Computed values

Crystal, Case, Method, Remark, Energy change on moving the solute from a substitutional site in bulk CuAl2 to the most stable segregation site [eV]
nickel substituting for copper at the Σ5 (310)[001] symmetric tilt grain boundary in θ-CuAl2, solute coverage of one atom per 0.91 nm², GGA-PBEsol, not checked against measurements, -0.04